Computed values

Within DFT-r2SCAN, Sr₅In₃ (I4/mcm, no. 140) is found to have a r2SCAN plasma frequency of 2.08 eV, a 300 K resistivity of 8-nm-wide square nanowires calculated with the r²SCAN functional of 123.5 uOhm cm, a Ziman resistivity ρ_e-ph at T = 77 K (r²SCAN) of 19.99 uOhm cm, a τ_Drude (300 K, r2SCAN) of 12.9 fs, a temperature coefficient of the phonon-limited resistivity at 300 K in r2SCAN of 0.339 % per K and a resistivity anisotropy ρ_max/ρ_min (r2SCAN) of 1.04.
Within DFT-r2SCAN, Nd₅GeSe₄ (I4/m, no. 87) is found to have a r2SCAN plasma frequency of 4.60 eV, a 300 K resistivity of 8-nm-wide square nanowires calculated with the r²SCAN functional of 38.8 uOhm cm, a Ziman resistivity ρ_e-ph at T = 77 K (r²SCAN) of 4.98 uOhm cm, a τ_Drude (300 K, r2SCAN) of 8.7 fs, a temperature coefficient of the phonon-limited resistivity at 300 K in r2SCAN of 0.350 % per K and a resistivity anisotropy ρ_max/ρ_min (r2SCAN) of 1.16.
Within the bands' velocities (r2SCAN, with PBEsol's spin-orbit correction), ullmannite-type PdSbSe is found to have a r2SCAN plasma frequency of 2.89 eV.
Pr₂Ni₃Si₅ (Ibam, no. 72) was studied in DFT-r2SCAN, where its r2SCAN plasma frequency equals 3.32 eV, its 300 K resistivity of 8-nm-wide square nanowires calculated with the r²SCAN functional equals 37.8 uOhm cm, its Ziman resistivity ρ_e-ph at T = 77 K (r²SCAN) equals 2.90 uOhm cm, its τ_Drude (300 K, r2SCAN) equals 18.3 fs, its temperature coefficient of the phonon-limited resistivity at 300 K in r2SCAN equals 0.389 % per K and its resistivity anisotropy ρ_max/ρ_min (r2SCAN) equals 2.01.
V₈Sn (I4/mmm, no. 139) was studied in the bands' velocities (r2SCAN, with PBEsol's spin-orbit correction), where its r2SCAN plasma frequency equals 3.40 eV.
Sc₃Pt₂In₃ (P6̄2m, no. 189) was studied in DFT-r2SCAN, where its r2SCAN plasma frequency equals 4.24 eV, its 300 K resistivity of 8-nm-wide square nanowires calculated with the r²SCAN functional equals 19.6 uOhm cm, its Ziman resistivity ρ_e-ph at T = 77 K (r²SCAN) equals 5.37 uOhm cm, its τ_Drude (300 K, r2SCAN) equals 9.1 fs, its temperature coefficient of the phonon-limited resistivity at 300 K in r2SCAN equals 0.355 % per K and its electrical resistivity anisotropy ratio (max/min) equals 3.07.
Sc₅Sb₄Te (C2/m, no. 12) (spin-orbit: if heavy) was studied in the bands' velocities (r2SCAN, with PBEsol's spin-orbit correction), where its r2SCAN plasma frequency equals 3.18 eV.
Y₄AsTe₃ (Cmmm, no. 65) was studied in DFT-r2SCAN, where its r2SCAN plasma frequency equals 3.25 eV, its 300 K resistivity of 8-nm-wide square nanowires calculated with the r²SCAN functional equals 59.2 uOhm cm, its Ziman resistivity ρ_e-ph at T = 77 K (r²SCAN) equals 8.25 uOhm cm, its τ_Drude (300 K, r2SCAN) equals 10.7 fs, its temperature coefficient of the phonon-limited resistivity at 300 K in r2SCAN equals 0.349 % per K and its resistivity anisotropy ρ_max/ρ_min (r2SCAN) equals 1.48.
Within DFT-r2SCAN, Ca₂PtAg (P2₁/m, no. 11) is found to have a r2SCAN plasma frequency of 3.98 eV, a 300 K resistivity of 8-nm-wide square nanowires calculated with the r²SCAN functional of 23.4 uOhm cm, a Ziman resistivity ρ_e-ph at T = 77 K (r²SCAN) of 2.16 uOhm cm, a τ_Drude (300 K, r2SCAN) of 28.2 fs, a phonon-limited temperature coefficient of resistivity α (300 K) of 0.348 % per K and a resistivity anisotropy ρ_max/ρ_min (r2SCAN) of 1.98.
Zr₅N₂ (C2/c, no. 15) was studied in DFT-r2SCAN, where its r2SCAN plasma frequency equals 2.18 eV, its 300 K resistivity of 8-nm-wide square nanowires calculated with the r²SCAN functional equals 104.9 uOhm cm, its Ziman resistivity ρ_e-ph at T = 77 K (r²SCAN) equals 12.25 uOhm cm, its τ_Drude (300 K, r2SCAN) equals 10.7 fs, its temperature coefficient of the phonon-limited resistivity at 300 K in r2SCAN equals 0.389 % per K and its resistivity anisotropy ρ_max/ρ_min (r2SCAN) equals 1.36.
Within DFT-r2SCAN, Y4PtAg3 (P4/mmm) is found to have a r2SCAN plasma frequency of 5.09 eV, a 300 K resistivity of 8-nm-wide square nanowires calculated with the r²SCAN functional of 27.5 uOhm cm, a Ziman resistivity ρ_e-ph at T = 77 K (r²SCAN) of 4.85 uOhm cm, a τ_Drude (300 K, r2SCAN) of 8.5 fs, a temperature coefficient of the phonon-limited resistivity at 300 K in r2SCAN of 0.342 % per K and a resistivity anisotropy ρ_max/ρ_min (r2SCAN) of 1.16.
Within DFT-r2SCAN, La₂Ni₂Au (Cmmm, no. 65) is found to have a r2SCAN plasma frequency of 4.17 eV, a 300 K resistivity of 8-nm-wide square nanowires calculated with the r²SCAN functional of 41.8 uOhm cm, a Ziman resistivity ρ_e-ph at T = 77 K (r²SCAN) of 7.40 uOhm cm, a τ_Drude (300 K, r2SCAN) of 7.9 fs, a temperature coefficient of the phonon-limited resistivity at 300 K in r2SCAN of 0.344 % per K and an electrical resistivity anisotropy ratio (max/min) of 1.27.